DFT results

Formula & Case & Method & Remark & Result \\
\hline
gas-phase reaction Te(OiPr)2 → Te(OH)(OiPr) + propene & - & r2SCAN-D4//PBE0-D3(BJ) & not checked against measurements & single-step enthalpy barrier at 298 K 201.9 kJ mol⁻¹ \\
gas-phase DEA channel InH₂(NH₃) + e⁻ → InH(NH₃)⁻ (as loosely bound fragments) + H & - & PBE0-D3(BJ)//ωB97X-D3(BJ) & not checked against measurements & thermodynamic threshold energy at 0 K 1.45 eV \\
amorphous InGaZnO₄ with 6.9×10¹⁴ OH/cm² & reaction O-H* + Ru(tmm)(CO)3 → O-Ru(CO)3(tmm·H)* (Ru(tmm)(CO)3 = tricarbonyl(trimethylenemethane)ruthenium) at a full inhibitor layer of butanethiol (bound by BuSH + OH* → C4H9S* + H2O; 5.2 per nm²), 1.16 nm² cell, gas at 10 Pa & transition-state theory on r2SCAN+rVV10 & not checked against measurements; from a constrained structure, not a true saddle; one patch of a glass that a learned potential made; the slab has a lower form; with estimated vibrations & log10(ν / s⁻¹) of the reaction out of the adsorbed state at 250 °C 12.9; common logarithm of the forward reaction rate coefficient (per second, from the adsorbed state) at 250 °C -35.3 \\
N₂H₄* dissociation into NH₂NH* + H* on the Ru(0001) surface at an acac coverage of 2.5 nm⁻² & 1.59 nm² cell, acac: acetylacetonate & RPBE//rev-vdW-DF2 & the barrier may be too high, as the path starts above the reactants' lowest state; any barrier to entering the layer is left out & energy of the activated complex relative to the reactant in the gas phase 0.04 eV \\